Computed values

- In-Ga-Zn oxide (amorphous, 1:3:2 metal atomic ratio), Ga atom (bonded to 4 O at 1.79 to 1.88 Å), defect-free, quenched sample 6: r²SCAN with semicore states (remark: such values missed their lab check; a learned potential made the glass) ⁷¹Ga quadrupolar coupling constant C_Q 20.5 MHz
- Ni2Al3 (space group No. 164), Br_i migration, at rest Br takes a site of Ni and pushes that atom out: RPBE on rescaled r²SCAN geometries (remark: not checked against measurements; the lowest interstitial has a host atom off its site, which may take a high barrier to reach; reaching this path from the most stable site may cost more) Em (3D diffusion, without ZPE) 2.51 eV, migration energy Em for three-dimensional diffusion including r2SCAN ZPE 2.50 eV
- polar o-Hf0.5Zr0.5O2 with 12.5% of the cations replaced by La and 3.12% of the O sites left vacant as compensation, (111) film at +2% biaxial strain, one quasi-random Hf14Zr14La4O62 cell, lowest unconstrained path found for polarization reversal in 32 formula units: HSE06 on r²SCAN+rVV10 geometries (remark: the polar phase is strongly distorted; the saddle is unconfirmed) computed VBM–CBM gap (at the transition state) 5.1 eV
- V_O with added F near the a-Hf0.5Zr0.5O2/a-SiO2 interface, 0.3 Å into the amorphous Hf0.5Zr0.5O2 from interface 1: HISS (remark: one site in one model; a metastable level in HSE06; includes a wider rearrangement of the stack; its depth differs with its charge; the same calculation in HSE06 missed its lab check) E(0/-1) − EV, with EV of amorphous Hf0.5Zr0.5O2 3.95 eV
- subsurface interstitial F under the W(100) surface, 1.2 F atoms/nm², most stable site up to 2.15 Å deep: BEEF-vdW on rescaled rev-vdW-DF2 geometries (remark: the same calculation in rev-vdW-DF2 missed its lab check on pure metals) absorption energy of fluorine with respect to gaseous HF minus half a molecule of H2 (negative values are exothermic) 4.96 eV, relative energy vs. surface F 6.76 eV
- molybdenum phosphide (space group No. 187), manganese impurity atoms dissolved, rich limits set by the pure elements or spontaneous vacancies, ignoring other compounds: r2SCAN meta-GGA (remark: this method missed its lab check; this route is in doubt) equilibrium activation energy Q for diffusion via P vacancies in the Mo-rich limit, measured from its lowest-energy site 4.36 eV, equilibrium activation energy for diffusion by the P vacancy mechanism, relative to its most stable site (P-rich limit) 8.60 eV
- RuSi (space group Pm-3m), Y on Ru's site, rich limits set by the pure elements or spontaneous vacancies, ignoring other compounds: RPBE on r²SCAN geometries (remark: not checked against measurements; may not be converged with the cell's size) solution energy of Y under Ru-rich conditions, relative to bulk Y 2.66 eV, solution energy of Y under Si-rich conditions, relative to bulk Y 2.19 eV
- wurtzite ZnO containing 8.33 at.% cadmium relative to total cations, (0001) film at 0% biaxial strain, one quasi-random Zn44Cd4O48 cell: DFT-LDA (remark: not checked against measurements) static relative permittivity εr normal to c at constant strain 9.91, c-axis static dielectric constant, strain-clamped 10.62
- Ru(CO)5 on the (0001) surface of ruthenium: r²SCAN+rVV10//rev-vdW-DF2 (remark: the same calculation in rev-vdW-DF2 missed its lab check; a ligand is bound by another atom than usual; some starts fell apart, so it may be short-lived) adsorption energy (negative values indicate binding) -5.32 eV, formation energy referenced to solid Ru and gas-phase CH4, H2O and H2 6.41 eV
- gallium nitride, calcium at the gallium position, charge +1, spin 1, about Cs symmetry, nucleus: Ca with 4 N at 2.19 to 2.26 Å, part of the defect, 2.26 Å from the atom with the most spin: PBEsol on HSE06 geometries (remark: the isotropic part lacks core polarization) A_iso(⁴³Ca) 4.20 MHz, anisotropic ⁴³Ca hyperfine constant b (A∥ = a + 2b) 1.88 MHz
- 4H-silicon carbide, aluminum interstitial defect, 4H polytype, charge +1, no free-carrier scattering, 1e20 defects/cm³: HSE06 (partly with r²SCAN force constants) + T-matrix and Boltzmann transport (remark: the same calculation in r2SCAN missed its lab check on dopants that give free carriers; the defect's scattering is probably a little low; from a small supercell, whose images affect the defect strongly) average inverse relaxation time for phonon-defect scattering at 2 THz (force-constant change ΔK only) 0.22 ns⁻¹, average inverse relaxation time for phonon-defect scattering at 3 THz (force-constant change ΔK only) 1.2 ns⁻¹, average inverse relaxation time for phonon-defect scattering at 4 THz (force-constant change ΔK only) 4.7 ns⁻¹, average inverse relaxation time for phonon-defect scattering at 6 THz (force-constant change ΔK only) 62 ns⁻¹, average inverse relaxation time for phonon-defect scattering at 8 THz (force-constant change ΔK only) 120 ns⁻¹, average inverse relaxation time for phonon-defect scattering at 12 THz (force-constant change ΔK only) 190 ns⁻¹
- non-crystalline TiO2, reaction Ti-O + CH3OH → Ti-OCH3 + H-O of one molecule with one Ti-O bond, at one 1.93 Å bond picked for a low product, with the attacked Ti bonded to 5 O, and the leaving O to 2 Ti at an angle of 155° to the bond: transition-state theory on r²SCAN+rVV10 (remark: not checked against measurements; a learned potential made the glass; other bonds change too; may be several orders of magnitude too high; the search is unsure in glasses with a metal; the attacked bond doesn't fully break; includes a lasting rearrangement of the glass; no tunnelling or back reaction) log10 of the number of reactions per bond per second at 25 °C when equilibrated with the gas at 1 bar -13.4
- insertion reaction RhCl3 + GeH2 → Rh(GeH2Cl)Cl2 in the gas phase: PW6B95-D3(BJ)//ωB97X-D3(BJ) (remark: the same calculation in ωB97M-V missed its lab check on activation energies; a ground state's spin is unsure) enthalpy change at 298 K from the separated reactants to the singlet activated complex of step 2 of 2 -313.1 kJ mol⁻¹
- gas-phase reaction LaCl3(py) → LaCl3 + pyridine, py: pyridine: ωB97M-V//PBE0-D3(BJ) (remark: not checked against measurements) reaction Gibbs free energy at 700 K and 1 bar 12 kJ mol⁻¹
- dititanium nitride (space group No. 136), V_Ti–Cl complex, Cl next to 5 Ti and 4 N: r²SCAN+rVV10 on rescaled r²SCAN geometries (remark: not checked against measurements; the lowest interstitial has a host atom off its site, which may take a high barrier to reach; in the undisturbed crystal it would dissolve less, bind to vacancies more strongly and perhaps move faster) vacancy trapping energy of interstitial chlorine neglecting zero-point energy (positive when trapping is favorable) 2.58 eV, zero-point-corrected vacancy binding energy E_bind of interstitial Cl (ZPE from r2SCAN, positive when binding is favorable) 2.60 eV
- a (111) superlattice of perovskite CaTiO3 and CaHfO3, 2 and 2 cation planes in turn, stress-free, space group Pc, pseudocubic axes a ≤ b ≤ c: DFT (PBEsol) (remark: not checked against measurements) average polar displacement of Ti along a 0.015 Å, average b-axis polar displacement of titanium atoms 0.007 Å, average polar displacement of Ti along c 0.007 Å, ionic dipole moment per unit volume from formal charges 0.3 μC cm⁻²
- amorphous GaZnO_x (Ga/Zn = 2/1), O atom (neighbours Ga at 1.82 Å (which has 4 O), Ga at 1.85 Å (4 O), Zn at 2.07 Å (5 O); 2.41 Å from the defect) at an O vacancy with one H 2.2 Å away (charge -1; as H on metal; the missing O was bonded to 2 Ga and 1 Zn; the metals nearest to the vacant site are Ga at 1.2 Å, Zn at 1.9 Å, Ga at 2.4 Å, Ga at 2.7 Å and Zn at 3.1 Å): LAK ΔSCF on r²SCAN geometries (remark: not checked against measurements; a learned potential made the glass; metals trap two of the electrons; without the cell's charged background, about 0.2 eV higher per unit of positive charge) ΔBE(O 1s) relative to the O mean in the defect-free film -0.44 eV
- amorphous InZnO_x (In/Zn = 1/1), O atom (bonded to 3 In and 1 Zn; 2.93 Å from the defect) at an O vacancy holding one H (charge +1; as H on metal; the missing O was bonded to 2 In and 2 Zn; nearest metals Zn at 1.9 Å, In at 2.1 Å, Zn at 2.6 Å, In at 3.0 Å and In at 3.6 Å): r2SCAN meta-GGA (remark: such values missed their lab check; a learned potential made the glass; the sign means little, as η is near 1) ¹⁷O quadrupole coupling constant (C_Q) -2.16 MHz, electric field gradient asymmetry parameter 0.92
- vapor-phase ligand redistribution WCl6 + Al(N(CH3)2)3 → W(N(CH3)2)Cl5 + Al(N(CH3)2)2Cl: transition-state theory with Eckart tunneling on ωB97M-V//ωB97X-D3(BJ) (ωB97X-V for some structures) (remark: not checked against measurements) log10 rate constant (cm3 molecule-1 s-1, 100 °C, high-P limit) -16.7, log10 rate constant (cm3 molecule-1 s-1, 200 °C, high-P limit) -16.4, log10 rate constant (cm3 molecule-1 s-1, 300 °C, high-P limit) -16.1, log10 rate constant (cm3 molecule-1 s-1, 400 °C, high-P limit) -15.9
- bare InAs(110) surface, reaction MeOH → OMe* + H* (dissociative adsorption), 1.57 nm² cell: transition-state theory on r²SCAN+rVV10 (remark: this method missed its lab check on barriers) lg(r/s⁻¹) per free surface site, gas → TS, 1 Torr, 200 °C -3.8, lg(r/s⁻¹) per free surface site, gas → TS, 1 Torr, 300 °C -2.8, lg(r/s⁻¹) per free surface site, gas → TS, 1 Torr, 400 °C -2.0, lg(k/s⁻¹), adsorbed state → TS, at 100 °C -6.2, lg(k/s⁻¹), adsorbed state → TS, at 200 °C -2.3, lg(k/s⁻¹), adsorbed state → TS, at 300 °C 0.3
- Al0.5Ga0.5N(10-10) clean surface, reaction Ga(CH3)3(g) → Ga(CH3)2* + CH3* (dissociative adsorption; Ga(CH3)2 goes to the N atom and CH3 to the Ga atom) at two bonded surface atoms (bare Ga and bare N), 1.27 nm² cell: r²SCAN+rVV10 (remark: one random arrangement of the alloy) ZPE correction to the adsorption energy of the unreacted adsorbed state 0.08 eV, zero-point correction to ΔE_rxn, from the separated reactants to the product 0.08 eV
- an As vacancy near the interface of pseudomorphic Al0.25Ga0.75As on GaAs(001), 7.8 Å into the Al0.25Ga0.75As from interface 2, at a site bonded to 1 Al + 3 Ga: r2SCAN meta-GGA (remark: one site in one model; the same calculation in HSE06 missed its lab check) effective correlation energy U_eff at charge state +2 -0.23 eV, effective correlation energy U_eff at charge state +1 0.87 eV, effective correlation energy U_eff at charge state 0 0.00 eV
- F-43m GaSb containing 5.5×10²⁰ cm⁻³ of Ge_Ga defects (3.12% of Ga sites), periodic array of neutral dopants, at the undoped r2SCAN+rVV10 lattice, no spin-orbit coupling: LAK on r²SCAN geometries (remark: not checked against measurements) change in energy on doping of the lowest level arising from the conduction band edge splitting -0.333 eV, spectral weight of the lowest level formed by splitting of the conduction band edge Ec 34 %, conduction band edge shift ΔEc on doping (second-lowest split level) 0.019 eV, spectral weight of the second-lowest CBM-derived level 62 %
- aqueous [Sb(C2O4)(OH)4]⁻ ion, octahedral, singlet, ligand bound by 2 carboxyl O; ligand, in any protonation state: oxalate: B3LYP-D4/C-PCM with no outer waters largest harmonic vibrational wave number ν̃ 3764 1/cm
- amorphous InZnO_x (In/Zn = 1/5), O atom (bonded to 4 Zn at 1.92 to 2.11 Å) (the lower in coupling of 2 such), defect-free, quenched sample 6: r²SCAN with semicore states (remark: such values missed their lab check; a learned potential made the glass; the sign means little, as η is near 1) ¹⁷O quadrupole coupling constant (C_Q) 2.32 MHz
- titanium carbide (space group No. 225), scandium impurity atoms dissolved, rich limits set by the pure elements or spontaneous vacancies, ignoring other compounds: RPBE on r²SCAN geometries (remark: the same calculation in r2SCAN missed its lab check; this route is in doubt) equilibrium activation energy for diffusion by the Ti vacancy mechanism, relative to its most stable site (Ti-rich limit) 9.65 eV, equilibrium activation energy Q for diffusion via Ti vacancies in the C-rich limit, measured from its lowest-energy site 9.15 eV
- gaseous AlH2Et, name: ethyldihydridoaluminium: G0W0@ωB97X-D3(BJ)//ωB97X-D3(BJ) (remark: not checked against measurements) ionisation energy of occupied level 8, counted from the highest, degenerate levels grouped 20.2 eV, ionisation energy of occupied level 9, counted from the highest, degenerate levels grouped 24.0 eV
- Ni3Al (space group Pm-3m), antisite disorder, long-range order parameter 0.74, where 1 is ordered and 0 random, begun with parallel moments: r²SCAN on PBEsol geometries (remark: any ferromagnetism of this host is weak, and may not be real; this functional tends to overestimate metals' moments) Fermi-level DOS per atom 0.70 states/(eV atom), excess energy per atom over the defect-free crystal 0.057 eV atom⁻¹
- TaN(100) (cubic, clean, distorted), I atom (in I2Si; bonded to Si, and to Ta of the surface; one of 2 alike) of reacted SiI4 (split into I2Si (on Ta) and 2 × I (on Ta)), coverage 0.65 per nm²: RPBE ΔSCF on r²SCAN+rVV10 geometries (remark: not checked against measurements; the thin slab distorts; the surface is metastable, as it has a lower form; the slab is probably too thin, so it may be 0.4 eV off; other products may be lower) ΔBE(I 3d5/2) vs. I bonded to Si in SiI4(g) (adsorbate-free surface work function Φ added) -3.49 eV
- free-standing ZrO2 slab (parent phase: polar orthorhombic Pca21, orientation: (010), cation layers: 6), polar axis c, with 2 × (O added as a peroxide) on each face per 27 Å² cell: r²SCAN on r²SCAN+rVV10 geometries (remark: not checked against measurements; the bare film is only metastable) energy to add oxygen from O2 to the adsorbate-free film as peroxide, per added atom (negative if downhill) 0.168 eV
- ZrSiO4 (space group I41/amd), P on Si's site next to a vacancy of O, charge 0, spin 1/2, about Cs symmetry, nucleus: Si with 4 O at 1.63 Å, 3.62 Å from the atom with the most spin: PBEsol on HSE06 geometries (remark: the isotropic part lacks core polarization) isotropic hyperfine interaction with the ²⁹Si nucleus -32.9 MHz, anisotropic ²⁹Si hyperfine constant b (A∥ = a + 2b) -0.70 MHz
- zinc oxide, iridium at the zinc position, charge 0, spin 3/2, about C3v symmetry, nucleus: Ir with 4 O at 2.13 to 2.15 Å, part of the defect and with the most spin: HSE06 hybrid DFT (remark: transition-metal guests' couplings missed their lab check; much of the isotropic part may be the PAW potential's error; the PAW potential made test molecules' isotropic parts too large; the orbital term is left out, and may be large; the isotropic part lacks core polarization; in a test radical the isotropic part was over 25% off the all-electron value) isotropic ¹⁹³Ir hyperfine coupling a -95.0 MHz